DFT results

LaYAs2 in No. 123
functional: r²SCAN+rVV10
(ρλ)_max (worst transport axis): 289 ×10⁻¹⁶ Ω m²